Computed values

Q: What does a mean-field microkinetic model on r2SCAN+rVV10//rev-vdW-DF2 (worse than guessing on published processes) give for thermal ALD of Ru on Ru(10-11) from Ru(tmm)(CO)3, then N2H4 (doses: 10 Pa for 2 s then 100 Pa for 10 s, with 5 s purges, tmm: trimethylenemethane) (remark: this model missed its lab check; the model has no sink for the precursor's carbon, so any that stays limits growth; self-limited growth)?
A: The net Ru growth per cycle (400 °C) is 3.0 atoms/nm².